First-principles data

With r2SCAN+rVV10, we obtain for cubic Al3Pt [Pm-3m, cubic] an energy of formation of -0.49 eV/atom. Calculations on tetragonal Y3CuNi2 [P4/mmm, tetragonal] with HSE06 hybrid DFT yield an energy of formation of -0.33 eV/atom. Calculations on YScCSe [P-3m1] with r2SCAN meta-GGA yield an energy of formation of -1.40 eV/atom. With DFT-LDA, we obtain for hexagonal TlAlO2 [P63/mmc, hexagonal] an energy of formation of -2.24 eV/atom. With PET-MAD-S 1.6 (machine-learned potential), we obtain for rhombohedral TiTaRe2Mo4 [R-3m, rhombohedral] an energy of formation of -0.16 eV/atom. Calculations on tetragonal ZnSc2GeN4 [I-4, tetragonal] with vdW-DF3-opt1 yield an energy of formation of -1.09 eV/atom. With DFT-LDA, we obtain for monoclinic TiTe2S [P21/m, monoclinic] (remark: doubtful: it includes the strain energy of another functional's geometry) an energy of formation of -0.74 eV/atom. Calculations on orthorhombic In3PAs2 [Imm2, orthorhombic] with rMS-RPBEl yield an energy of formation of -0.22 eV/atom. With WC, we obtain for trigonal ScLaAl2Si2 [P-3m1, trigonal] an energy of formation of -0.58 eV/atom. With r2SCAN+SOC, we obtain for orthorhombic Y2Ga3Al3 [Pmmm, orthorhombic] an energy of formation of -0.49 eV/atom. With HSE06 hybrid DFT, we obtain for orthorhombic Ti2MoAl2 [Amm2, orthorhombic] (remark: doubtful: it includes the strain energy of another functional's geometry) an energy of formation of -0.27 eV/atom. Calculations on hexagonal TaNb3C2N2 [P-6m2, hexagonal] with MS1 yield an energy of formation of -0.79 eV/atom. With r2SCAN meta-GGA, we obtain for tetragonal Cd4BeSeTe4 [I-4m2, tetragonal] an energy of formation of -0.54 eV/atom. With MS2, we obtain for trigonal Tl7InS4 [P3m1, trigonal] (remark: doubtful: it includes the strain energy of another functional's geometry) an energy of formation of -0.26 eV/atom. With OFR2, we obtain for rhombohedral Y2Rh3Si [R-3m, rhombohedral] an energy of formation of -0.95 eV/atom. With AM05, we obtain for orthorhombic WVC2 [Amm2, orthorhombic] (remark: doubtful: it includes the strain energy of another functional's geometry) an energy of formation of -0.17 eV/atom. With DFT (PBEsol), we obtain for monoclinic Ag3Tl3Te4Se2 [C2/m, monoclinic] an energy of formation of -0.10 eV/atom. With DFT (PBEsol), we obtain for orthorhombic Al5P3Sb2 [Imm2, orthorhombic] an energy of formation of -0.35 eV/atom. Calculations on monoclinic AuAsO2 [P21/m, monoclinic] with r2SCAN meta-GGA yield an energy of formation of -0.63 eV/atom. Calculations on cubic MgNi4Sb [F-43m, cubic] with r2SCAN meta-GGA yield an energy of formation of -0.07 eV/atom. Calculations on GaAlPSb [P-4m2] with DFT-LDA (remark: doubtful: it includes the strain energy of another functional's geometry) yield an energy of formation of -0.25 eV/atom. Calculations on tetragonal sodium niobate [P4mm, tetragonal] with OFR2 yield an energy of formation of -2.59 eV/atom. Experiment gives NaNbO3 (rhombic, Pbcm) a formation enthalpy of -1325 kJ/mol (298 K). With DFT (PBEsol), we obtain for Mg2Si3 [Pnnm] an energy of formation of 0.23 eV/atom. With MACE-MPA-0+D3(BJ) (machine-learned potential), we obtain for rhombohedral SiSbSe3 [R-3, rhombohedral] an energy of formation of -0.34 eV/atom.